First-principles data

Crystal	Case	Functional	Remark	Ground-state-site segregation energy from an interstitial site in bulk CuAl2 (negative if energetically favourable) [eV]
interstitial N at the coincidence interface of Al-terminated θ-CuAl2(001) with Ta-terminated WC-type TaN(0001)	one solute atom per 1.08 nm², matched at 3:15 surface cells, rotated by 15°, TaN strained by 0.1% and -3.7%	DFT-PBEsol	not checked against measurements; an idealized interface, with no sites tried inside the TaN	-0.47